According to GGA-PBEsol, Cd at the Mg position (10-fold site) in Al4Mg8Ba [I4/mmm] (1 in 32) has a substitution energy of -0.18 eV. At the optB88-vdW level, As at the Au position in Au2Nb3 [I4/mmm] (1 in 10) (remark: doubtful: it includes the strain energy of another functional's geometry) shows a substitution energy of 0.25 eV.